Calculated properties

When δ′-NbN (P63/mmc) (+2% biaxial strain in the (0001) plane, other dimensions held) is calculated with DFT (r2SCAN), the ρλ figure of merit for basal-plane transport is 27.58 10⁻¹⁶ Ω m², the ρ$_{0λ}$ along c is 18.88 10⁻¹⁶ Ω m², the strain energy E$_s$ is 21.32 meV atom⁻¹ and the avg. in-plane stress (+ = tension) is 15.31 GPa. When fcc titanium (+1.6% isotropic strain within the (111) plane) is calculated with DFT (r2SCAN), the ρλ figure of merit for basal-plane transport is 6.027 10⁻¹⁶ Ω m², the ρ$_{0λ}$ along c is 6.460 10⁻¹⁶ Ω m², the strain energy E$_s$ is 6.188 meV atom⁻¹ and the avg. in-plane stress (+ = tension) is 3.416 GPa. When NiAs-type SnCu (P63/mmc) is calculated with DFT (r2SCAN), the ρλ figure of merit for basal-plane transport is 8.667 10⁻¹⁶ Ω m² and the ρ$_{0λ}$ along c is 10.55 10⁻¹⁶ Ω m². When fluorite-type cobalt disilicide (-2% strain applied along the [001] axis) is calculated with DFT (r2SCAN), the ρλ figure of merit for basal-plane transport is 9.106 10⁻¹⁶ Ω m², the ρ$_{0λ}$ along c is 9.663 10⁻¹⁶ Ω m², the strain energy E$_s$ is 2.352 meV atom⁻¹ and the tension-positive uniaxial stress is -3.080 GPa. When hcp hafnium (P6$_3$/mmc, hexagonal) (-2% isotropic strain within the (0001) plane) is calculated with DFT (PBEsol), the ρλ figure of merit for basal-plane transport is 15.99 10⁻¹⁶ Ω m², the ρ$_{0λ}$ along c is 10.81 10⁻¹⁶ Ω m², the strain energy E$_s$ is 12.19 meV atom⁻¹ and the avg. in-plane stress (+ = tension) is -4.519 GPa. We ran DFT (r2SCAN) on L12 scandium trialuminide (Pm$\bar{3}$m, cubic) (+2.4% biaxial strain in (111), no Poisson relaxation) and found that its ρλ figure of merit for basal-plane transport is 13.44 10⁻¹⁶ Ω m², its ρ$_{0λ}$ along c is 13.61 10⁻¹⁶ Ω m², its strain energy E$_s$ is 13.58 meV atom⁻¹ and its avg. in-plane stress (+ = tension) is 5.043 GPa. We ran DFT (PBEsol) on rock-salt tantalum carbide (Fm$\bar{3}$m, cubic) (+3.6% strain applied along the [001] axis) and found that its ρλ figure of merit for basal-plane transport is 6.995 10⁻¹⁶ Ω m², its ρ$_{0λ}$ along c is 7.273 10⁻¹⁶ Ω m², its strain energy E$_s$ is 26.70 meV atom⁻¹ and its tension-positive uniaxial stress is 21.76 GPa. We ran DFT (PBEsol) on hexagonal TaWN$_2$ (P$\bar{6}$m2, hexagonal) and found that its ρλ figure of merit for basal-plane transport is 8.396 10⁻¹⁶ Ω m² and its ρ$_{0λ}$ along c is 8.389 10⁻¹⁶ Ω m². When hexagonal TaC$_2$ (P6/mmm, hexagonal) (in the unit cell of TaB$_2$) is calculated with DFT (PBEsol), the ρλ figure of merit for basal-plane transport is 4.237 10⁻¹⁶ Ω m² and the ρ$_{0λ}$ along c is 4.567 10⁻¹⁶ Ω m². We ran DFT (PBEsol) on tetragonal Ta$_2$NbRu$_3$ (P4/mmm, tetragonal) and found that its ρλ figure of merit for basal-plane transport is 10.36 10⁻¹⁶ Ω m², its ρ$_{0λ}$ along c is 11.76 10⁻¹⁶ Ω m², its Hill-averaged Poisson ratio is 0.351, its v$_L$ (polycrystal) is 5.133 km s⁻¹, its isotropic aggregate V$_S$ is 2.457 km s⁻¹ and its Debye temperature from elastic wave velocities is 329.3 K. When MoPd3 (I4/mmm) (on the lattice of NbPd3) is calculated with DFT (r2SCAN), the ρλ figure of merit for basal-plane transport is 7.537 10⁻¹⁶ Ω m² and the ρ$_{0λ}$ along c is 26.45 10⁻¹⁶ Ω m². We ran DFT (r2SCAN) on tetragonal tin arsenide (SnAs) (I4mm, tetragonal) (in the unit cell of SnP) and found that its ρλ figure of merit for basal-plane transport is 8.930 10⁻¹⁶ Ω m² and its ρ$_{0λ}$ along c is 57.89 10⁻¹⁶ Ω m².